First-principles data

Compound; Symmetry; Case; Functional; Remark; Common logarithm of the vacancy content per matrix atom that puts half of the He in He–vacancy complexes at 100 °C; Common logarithm of the vacancy content per matrix atom that puts half of the He in He–vacancy complexes at 400 °C; Common logarithm of the vacancy content per matrix atom that puts half of the He in He–vacancy complexes at 800 °C
iridium monosilicide; Pnma, No. 62; V_Ir–He complex; r2SCAN; not checked against measurements; -26.8; -15.2; -9.8
tungsten monocarbide; P-6m2, No. 187; V_W–He complex; r2SCAN; not checked against measurements; -52.9; -29.5; -18.6